DFT results

- Ga6AlAs6Sb (R3m, #160), +3% equibiaxial strain in (11-20): HSE06 computed bandgap energy 0.0 eV